Simulation summary

BaMgBiF (P4/nmm, #129) was studied in r2SCAN shifted to the HSE06 gap with spin–orbit coupling, where its zero-frequency electronic refractive index equals 2.83, its ε_inf equals 8.01, its 589 nm refractive index equals 3.43, its zero-frequency electronic birefringence Δn(0) equals 0.157, its optical birefringence at 589 nm equals 0.397 and its threshold energy for direct absorption of 1 per micrometer equals 1.76 eV.